Computed values

crystal, symmetry, case, theory, remark, result, measured
tetragonal Cu1 Fe1, P4/mmm, -, DFT (PBEsol), doubtful, MAE per atom (> 0 for easy axis) 0.195 meV atom⁻¹; MAE density (easy axis if positive) 2.766 MJ/m³, -
trigonal Co1 Pt1, P-3m1, ε_biax = +0.5% in the (0001) plane, DFT-LDA, doubtful, MAE per atom (> 0 for easy axis) 0.029 meV atom⁻¹; MAE density (easy axis if positive) 0.359 MJ/m³, "unstrained Co1 Pt1 (L1_0, P4/mmm): magnetic anisotropy constant = 4.9 MJ/m³ (298 K)"
orthorhombic Co1 Fe1 Pt2, Pmmm, -, rVV10, doubtful, MAE per atom (> 0 for easy axis) -0.384 meV atom⁻¹; MAE density (easy axis if positive) -4.359 MJ/m³, -
tetragonal Co1 Ni2 Pt1 W2, P4mm, -, DFT (PBEsol), doubtful, MAE per atom (> 0 for easy axis) -0.080 meV atom⁻¹; MAE density (easy axis if positive) -0.992 MJ/m³, -
tetragonal Co1 Pt4, I4/mmm, "ε_biax = +1.6% in the (001) plane, all other strains zero", DFT (PBEsol), doubtful, MAE per atom (> 0 for easy axis) 0.214 meV atom⁻¹; MAE density (easy axis if positive) 2.343 MJ/m³; strain energy per atom 13.22 meV atom⁻¹, -
RaFe2Bi2, I4/mmm, -, DFT (PBEsol), doubtful, MAE per atom (> 0 for easy axis) 0.821 meV atom⁻¹; MAE density (easy axis if positive) 5.187 MJ/m³, -
tetragonal Fe1 Mn1 Ni1 Pt3, P4mm, external pressure of 2 GPa, DFT (PBEsol), not the ground state; doubtful, MAE per atom (> 0 for easy axis) 0.619 meV atom⁻¹; MAE density (easy axis if positive) 7.486 MJ/m³, -
tetragonal Al1 C1 Fe2 Pt1, P4/mmm, -, DFT (PBEsol), doubtful, MAE per atom (> 0 for easy axis) -0.427 meV atom⁻¹; MAE density (easy axis if positive) -5.915 MJ/m³, -